Crystal, Symmetry, Case, Method, Remark, Result
BaSrTiSnO6, Pmmm, -, rSCAN, -, harmonic mean of the directional hole effective masses 1.143 m_e
GaAlAg2Te4, #82, -, PW91, -, harmonic mean of the directional hole effective masses 0.165 m_e; GH 16.38 GPa; Hill-averaged Young's modulus 43.90 GPa; highest Γ-point phonon frequency of the simulation cell 295.6 cm-1; energy relative to the composition-weighted average of AgAlTe2 and AgGaTe2 in their I-42d forms 1.292 meV/atom; Voigt-Reuss-Hill Poisson ratio ν_VRH 0.340
ZrSiGeO6, #3, -, revPBE, doubtful, harmonic mean of the directional hole effective masses 2.495 m_e
ordered InTe0.5Se0.5, #160, "2D sheet, layer count 2", PBE+D3(BJ), -, harmonic mean of the directional hole effective masses 1.575 m_e
Ga6AsP3Sb2, #1, -, GGA-PBEsol, -, harmonic mean of the directional hole effective masses 0.107 m_e; energy relative to the composition-weighted average of Ga3As2Sb and Ga3P2Sb in their Imm2 forms 1.578 meV/atom
Sn2Zn2MgCaSe8, #5, -, GGA-PBEsol, -, harmonic mean of the directional hole effective masses 0.585 m_e
NbAg3TeS3, #160, -, GGA-PBE, -, harmonic mean of the directional hole effective masses 0.712 m_e
MgZn3Ge2Si2N8, P1, -, r²SCAN, doubtful, harmonic mean of the directional hole effective masses 0.804 m_e
ordered MoS0.25Se1.75, #8, -, r2SCAN+D3(BJ), -, harmonic mean of the directional hole effective masses 0.878 m_e
CdMgGe2O6, #146, -, GGA-PBEsol, -, harmonic mean of the directional hole effective masses 2.132 m_e
Ga4CdMgO8, #216, -, PBE+D3(BJ), doubtful, harmonic mean of the directional hole effective masses 0.950 m_e
Sn2Pb2RbCsO7, #143, -, GGA-PBEsol, -, harmonic mean of the directional hole effective masses 3.686 m_e; energy relative to the composition-weighted average of Cs2Pb2Sn2O7 and Rb2Pb2Sn2O7 in their P-3 forms 1.325 meV/atom
ordered GeTe0.5Se0.5, #26, "2D sheet, layer count 3", vdW-DF-cx, -, harmonic mean of the directional hole effective masses 0.243 m_e
Pb4GeSeTe4, #160, -, GGA-PBEsol, -, harmonic mean of the directional hole effective masses 0.207 m_e
BaPbSr2Ti4O12, P4/mmm, -, AM05, doubtful, harmonic mean of the directional hole effective masses 1.296 m_e
Zn3CdS3Se, Cm, -, GGA-PBEsol, -, harmonic mean of the directional hole effective masses 0.349 m_e; energy relative to the composition-weighted average of Zn4S3Se and Cd4S3Se in their Cm forms 17.97 meV/atom
Zn7HgSe4S4, #6, -, GGA-PBE, -, harmonic mean of the directional hole effective masses 0.302 m_e; energy relative to the composition-weighted average of HgZn7S8 and HgZn7Se8 in their Pm forms 4.889 meV/atom
WMoS4, Cm, "sheet, 1 layer", PBE+D3(BJ), -, harmonic mean of the directional hole effective masses 0.498 m_e
ZrSSe, C2/m, "sheet, 1 layer", GLLB-SC, -, harmonic mean of the directional hole effective masses 0.269 m_e
Sc2InAlN4, Pmmm, -, r²SCAN, -, harmonic mean of the directional hole effective masses 0.383 m_e
InGaS2, P3m1, -, r2SCAN+D3(BJ), -, harmonic mean of the directional hole effective masses 0.355 m_e
ordered AlP0.2As0.8, #160, -, PBE+D3, -, harmonic mean of the directional hole effective masses 0.273 m_e
Ca2AsCl, #156, -, GGA-PBEsol, doubtful, harmonic mean of the directional hole effective masses 0.992 m_e
Al2Ga4P2As3Sb, Cm, -, r²SCAN, -, harmonic mean of the directional hole effective masses 0.237 m_e; energy relative to the composition-weighted average of Ga6P2As3Sb and Al6P2As3Sb in their Cm forms 4.512 meV/atom